protolysis reaction TiCl4(g) + (CH3)2NNH2(g) → Ti(CH3N(CH3)NH)Cl3(g) + HCl(g) by transition-state theory with Eckart tunneling on PBE0-D3(BJ)//ωB97X-D3(BJ) (remark: the same calculation in ωB97M-V missed its lab check on rates) => log10 of the bimolecular rate constant in cm³/(molecule·s) at 100 °C (high-pressure limit) -15.5, log10 of the bimolecular rate constant in cm³/(molecule·s) at 200 °C (high-pressure limit) -15.3, log10 of the bimolecular rate constant in cm³/(molecule·s) at 300 °C (high-pressure limit) -15.2, log10 of the bimolecular rate constant in cm³/(molecule·s) at 400 °C (high-pressure limit) -15.1
bimolecular gas-phase abstraction step CH3 + MoOCl4 → CH3Cl + MoOCl3 by transition-state theory with Eckart tunneling on PW6B95-D3(BJ)//ωB97X-D3(BJ) (remark: not checked against measurements; overstated, as the saddle lies below the reactants) => log10 of the bimolecular rate constant in cm³/(molecule·s) at 100 °C (high-pressure limit) -9.9, log10 of the bimolecular rate constant in cm³/(molecule·s) at 200 °C (high-pressure limit) -10.2, log10 of the bimolecular rate constant in cm³/(molecule·s) at 300 °C (high-pressure limit) -10.4, log10 of the bimolecular rate constant in cm³/(molecule·s) at 400 °C (high-pressure limit) -10.5
gas-phase ligand exchange between TiI4 and Al(C2H5)3 to form Ti(C2H5)I3 and Al(C2H5)2I by transition-state theory with Eckart tunneling on PBE0-D3(BJ)//ωB97X-D3(BJ) (remark: not checked against measurements; overstated, as the saddle lies below the reactants) => log10 of the bimolecular rate constant in cm³/(molecule·s) at 100 °C (high-pressure limit) -14.5, log10 of the bimolecular rate constant in cm³/(molecule·s) at 200 °C (high-pressure limit) -14.7, log10 of the bimolecular rate constant in cm³/(molecule·s) at 300 °C (high-pressure limit) -14.9, log10 of the bimolecular rate constant in cm³/(molecule·s) at 400 °C (high-pressure limit) -14.9
vapor-phase conversion of IrCl3 into IrH(NH2)Cl3 via NH3 oxidative addition by transition-state theory with Eckart tunneling on PBE0-D3(BJ)//ωB97X-D3(BJ) (remark: the same calculation in ωB97M-V missed its lab check on rates; needs a change of spin, so may be far slower; may be far slower at low pressure; the pair may be trapped as a complex; strong spin-orbit coupling is left out) => log10(k_∞/cm³ molecule⁻¹ s⁻¹) at 100 °C on the triplet surface -11.7, log10(k_∞/cm³ molecule⁻¹ s⁻¹) at 200 °C on the triplet surface -12.1, log10(k_∞/cm³ molecule⁻¹ s⁻¹) at 300 °C on the triplet surface -12.3, log10(k_∞/cm³ molecule⁻¹ s⁻¹) at 400 °C on the triplet surface -12.4
the gas-phase ligand exchange TiBr4 + SiH2Cl2 → TiBr3Cl + SiH2BrCl by transition-state theory with Eckart tunneling on r2SCAN-D4//ωB97X-D3(BJ) (remark: not checked against measurements) => log10 of the bimolecular rate constant in cm³/(molecule·s) at 100 °C (high-pressure limit) -29.3, log10 of the bimolecular rate constant in cm³/(molecule·s) at 200 °C (high-pressure limit) -26.1, log10 of the bimolecular rate constant in cm³/(molecule·s) at 300 °C (high-pressure limit) -24.0, log10 of the bimolecular rate constant in cm³/(molecule·s) at 400 °C (high-pressure limit) -22.6
the gas-phase reaction HfCl4 + HOSiH2OSiH2OH → Hf(OSiH2OSiH2OH)Cl3 + HCl, path: direct proton transfer from the second OH; second reactant: a molecular model of a pair of neighbouring silanols; surface modeled: silica by transition-state theory with Eckart tunneling on r2SCAN-D4//ωB97X-D3(BJ) (remark: not checked against measurements; overstated, as the saddle lies below the reactants) => log10 of the bimolecular rate constant in cm³/(molecule·s) at 100 °C (high-pressure limit) -9.6, log10 of the bimolecular rate constant in cm³/(molecule·s) at 200 °C (high-pressure limit) -9.8, log10 of the bimolecular rate constant in cm³/(molecule·s) at 300 °C (high-pressure limit) -10.6, log10 of the bimolecular rate constant in cm³/(molecule·s) at 400 °C (high-pressure limit) -11.3
WO2Cl2 + N2H4 → WO(NH2NH)(OH)Cl2 (addition, gas phase) by transition-state theory with Eckart tunneling on r2SCAN-D4//ωB97X-D3(BJ) (remark: not checked against measurements; may be far slower at low pressure) => log10 of the bimolecular rate constant in cm³/(molecule·s) at 100 °C (high-pressure limit) -18.2, log10 of the bimolecular rate constant in cm³/(molecule·s) at 200 °C (high-pressure limit) -17.6, log10 of the bimolecular rate constant in cm³/(molecule·s) at 300 °C (high-pressure limit) -17.2, log10 of the bimolecular rate constant in cm³/(molecule·s) at 400 °C (high-pressure limit) -16.8
protolysis reaction NbF5(g) + CH3CH(CH3)OH(g) → Nb(CH3CH(CH3)O)F4(g) + HF(g) by transition-state theory with Eckart tunneling on ωB97M-V//ωB97X-D3(BJ) (remark: this method missed its lab check on rates; overstated, as the saddle lies below the reactants) => log10 of the bimolecular rate constant in cm³/(molecule·s) at 100 °C (high-pressure limit) -14.1, log10 of the bimolecular rate constant in cm³/(molecule·s) at 200 °C (high-pressure limit) -14.3, log10 of the bimolecular rate constant in cm³/(molecule·s) at 300 °C (high-pressure limit) -14.4, log10 of the bimolecular rate constant in cm³/(molecule·s) at 400 °C (high-pressure limit) -14.5
gas-phase protolysis Ru(C2H5)Cp(CO)2 + HI → Ru(C2H5)I(CO)2 + CpH by transition-state theory with Eckart tunneling on r2SCAN-D4//ωB97X-D3(BJ) (remark: the same calculation in ωB97M-V missed its lab check on rates) => log10 of the bimolecular rate constant in cm³/(molecule·s) at 100 °C (high-pressure limit) -27.6, log10 of the bimolecular rate constant in cm³/(molecule·s) at 200 °C (high-pressure limit) -24.7, log10 of the bimolecular rate constant in cm³/(molecule·s) at 300 °C (high-pressure limit) -22.8, log10 of the bimolecular rate constant in cm³/(molecule·s) at 400 °C (high-pressure limit) -21.4
gas-phase ligand exchange between MoCl5 and SiH2Cl2 to form MoHCl4 and SiHCl3 by transition-state theory with Eckart tunneling on PW6B95-D3(BJ)//ωB97X-D3(BJ) (ωB97X-V for some structures) (remark: not checked against measurements) => log10 of the bimolecular rate constant in cm³/(molecule·s) at 100 °C (high-pressure limit) -21.0, log10 of the bimolecular rate constant in cm³/(molecule·s) at 200 °C (high-pressure limit) -19.8, log10 of the bimolecular rate constant in cm³/(molecule·s) at 300 °C (high-pressure limit) -19.0, log10 of the bimolecular rate constant in cm³/(molecule·s) at 400 °C (high-pressure limit) -18.5
gas-phase ligand exchange between BCl3 and SiH(CH3)3 to form BHCl2 and SiCl(CH3)3 by transition-state theory with Eckart tunneling on PW6B95-D3(BJ)//ωB97X-D3(BJ) (remark: not checked against measurements) => log10 of the bimolecular rate constant in cm³/(molecule·s) at 100 °C (high-pressure limit) -22.4, log10 of the bimolecular rate constant in cm³/(molecule·s) at 200 °C (high-pressure limit) -20.7, log10 of the bimolecular rate constant in cm³/(molecule·s) at 300 °C (high-pressure limit) -19.5, log10 of the bimolecular rate constant in cm³/(molecule·s) at 400 °C (high-pressure limit) -18.7
the gas-phase oxidative addition RhCl(PF3) + H2O → RhH(OH)Cl(PF3) by transition-state theory with Eckart tunneling on CCSD(T)//ωB97X-D3(BJ) (remark: the same calculation in ωB97M-V missed its lab check on rates; needs a change of spin, so may be far slower; may be far slower at low pressure; its basis overbinds saddles with such heavy atoms, so the barrier is probably too low) => log10 of the high-pressure rate constant k_∞ (cm³ molecule⁻¹ s⁻¹) on the singlet potential energy surface at T = 100 °C -14.2, log10 of the high-pressure rate constant k_∞ (cm³ molecule⁻¹ s⁻¹) on the singlet potential energy surface at T = 200 °C -14.1, log10 of the high-pressure rate constant k_∞ (cm³ molecule⁻¹ s⁻¹) on the singlet potential energy surface at T = 300 °C -14.0, log10 of the high-pressure rate constant k_∞ (cm³ molecule⁻¹ s⁻¹) on the singlet potential energy surface at T = 400 °C -13.9
the gas-phase protolysis Zn(C2H5)2 + HCl → Zn(C2H5)Cl + C2H6 by transition-state theory with Eckart tunneling on PBE0-D3(BJ)//ωB97X-D3(BJ) (remark: the same calculation in ωB97M-V missed its lab check on rates) => log10 of the bimolecular rate constant in cm³/(molecule·s) at 100 °C (high-pressure limit) -14.5, log10 of the bimolecular rate constant in cm³/(molecule·s) at 200 °C (high-pressure limit) -14.3, log10 of the bimolecular rate constant in cm³/(molecule·s) at 300 °C (high-pressure limit) -14.0, log10 of the bimolecular rate constant in cm³/(molecule·s) at 400 °C (high-pressure limit) -13.9
gas-phase ligand exchange between CuCl and Si2H6 to form CuH and SiH3SiH2Cl by transition-state theory with Eckart tunneling on ωB97M-V//ωB97X-D3(BJ) (remark: not checked against measurements) => log10 of the bimolecular rate constant in cm³/(molecule·s) at 100 °C (high-pressure limit) -15.5, log10 of the bimolecular rate constant in cm³/(molecule·s) at 200 °C (high-pressure limit) -14.9, log10 of the bimolecular rate constant in cm³/(molecule·s) at 300 °C (high-pressure limit) -14.5, log10 of the bimolecular rate constant in cm³/(molecule·s) at 400 °C (high-pressure limit) -14.2
gas-phase reaction Si(CH3)3(N(CH3)2) + Si(OH)(OSiH3)3 → Si(CH3)3(OSi(OSiH3)3) + HN(CH3)2, second reactant: a molecular model of a lone silanol; surface modeled: silica by transition-state theory with Eckart tunneling on ωB97M-V//ωB97X-D3(BJ) (remark: not checked against measurements) => log10 of the bimolecular rate constant in cm³/(molecule·s) at 100 °C (high-pressure limit) -21.3, log10 of the bimolecular rate constant in cm³/(molecule·s) at 200 °C (high-pressure limit) -20.7, log10 of the bimolecular rate constant in cm³/(molecule·s) at 300 °C (high-pressure limit) -20.2, log10 of the bimolecular rate constant in cm³/(molecule·s) at 400 °C (high-pressure limit) -19.9
gas-phase proton-transfer reaction Ga(CH3)3 + HCl → Ga(CH3)2Cl + CH4 by transition-state theory with Eckart tunneling on PBE0-D3(BJ)//ωB97X-D3(BJ) (remark: the same calculation in ωB97M-V missed its lab check on rates) => log10 of the bimolecular rate constant in cm³/(molecule·s) at 100 °C (high-pressure limit) -13.9, log10 of the bimolecular rate constant in cm³/(molecule·s) at 200 °C (high-pressure limit) -13.6, log10 of the bimolecular rate constant in cm³/(molecule·s) at 300 °C (high-pressure limit) -13.5, log10 of the bimolecular rate constant in cm³/(molecule·s) at 400 °C (high-pressure limit) -13.3